DFT results

Crystal	Symmetry	System	Functional	Remark	Result
Ba<sub>2</sub>Mg(BO<sub>3</sub>)<sub>2</sub>	R-3m	nitrogen substitutional on oxygen (N<sub>O</sub>)	r²SCAN with HSE06 band edges	-	full width at half maximum of the emission band at 300 K for electron capture at charge 0 0.72 eV
Zn<sub>3</sub>BeS<sub>4</sub>	I-42m	sulfur interstitial (S<sub>i</sub>)	r²SCAN with HSE06 band edges	-	300 K emission peak width (FWHM) for capture of a VBM hole by the -2 charge state 0.60 eV
Ba<sub>3</sub>As<sub>2</sub>P<sub>4</sub>O<sub>16</sub>	C2/c	potassium substitutional on barium (K<sub>Ba</sub>), crystallographic site 8f, atomic coordinates (0.21, 0.07, 0.77)	r²SCAN with HSE06 band edges	further charges may be stable	full width at half maximum of the emission band at 300 K for electron capture at charge 0 0.76 eV
Ag<sub>2</sub>InGaO<sub>4</sub>	P-3m1	antisite silver on the indium sublattice (Ag<sub>In</sub>)	r²SCAN with HSE06 band edges	-	full width at half maximum of the emission band at 300 K for electron capture at charge +1 0.35 eV
barium magnesium disilicate	C2/c	antisite magnesium on the barium sublattice (Mg<sub>Ba</sub>)	r²SCAN with HSE06 band edges	-	full width at half maximum of the emission band at 300 K for electron capture at charge +1 0.75 eV
ordered Hf<sub>0.5</sub>Zr<sub>0.5</sub>O<sub>2</sub>	P2<sub>1</sub>	cerium substitutional on zirconium (Ce<sub>Zr</sub>)	r²SCAN with HSE06 band edges	-	300 K emission peak width (FWHM) for capture of a VBM hole by the -1 charge state 0.62 eV
ordered Cd<sub>0.2</sub>Zn<sub>0.8</sub>Se	R3m	antisite selenium on the cadmium sublattice (Se<sub>Cd</sub>)	r²SCAN with HSE06 band edges	-	300 K emission peak width (FWHM) for capture of a VBM hole by the -2 charge state 0.34 eV
Lu<sub>3</sub>B<sub>5</sub>O<sub>12</sub>	Pmna	nitrogen substitutional on oxygen (N<sub>O</sub>), 4g (0.25, 0.66, 0.25)	r²SCAN with HSE06 band edges	further charges may be stable	full width at half maximum of the emission band at 300 K for electron capture at charge 0 0.79 eV
CsCdBr3	P63/mmc	Se on Br's site	r²SCAN+rVV10 with HSE06 band edges	-	full width at half maximum of the emission band at 300 K for electron capture at charge 0 0.48 eV
yttrium fluoride	P-3c1	zirconium substitutional on yttrium (Zr<sub>Y</sub>)	r²SCAN with HSE06 band edges	-	300 K emission peak width (FWHM) for capture of a VBM hole by the 0 charge state 0.82 eV
scheelite-type strontium chromate	-	nitrogen substitutional on oxygen (N<sub>O</sub>)	r²SCAN with HSE06 band edges	further charges may be stable	300 K emission peak width (FWHM) for capture of a VBM hole by the -1 charge state 0.61 eV
BABF	P-62c	silicon substitutional on boron (Si<sub>B</sub>)	r²SCAN with HSE06 band edges	further charges may be stable	300 K emission peak width (FWHM) for capture of a VBM hole by the -1 charge state 0.86 eV
Ca2SiSe4	Pnma	Li on Ca's site, site 4c at 0.23 0.25 0.48	r²SCAN+rVV10 with HSE06 band edges	further charges may be stable	full width at half maximum of the emission band at 300 K for electron capture at charge 0 0.44 eV
YAG garnet	-	oxygen interstitial (O<sub>i</sub>)	r²SCAN with HSE06 band edges	further charges may be stable	300 K emission peak width (FWHM) for capture of a VBM hole by the -2 charge state 0.72 eV
luzonite-type In<sub>0.25</sub>Ga<sub>0.75</sub>P	P-43m	antisite phosphorus on the gallium sublattice (P<sub>Ga</sub>)	r²SCAN with HSE06 band edges	-	full width at half maximum of the emission band at 300 K for electron capture at charge +2 0.31 eV
SrSeO3	P21/m	La on Sr's site	r²SCAN with HSE06 band edges	-	300 K emission peak width (FWHM) for capture of a VBM hole by the -1 charge state 0.61 eV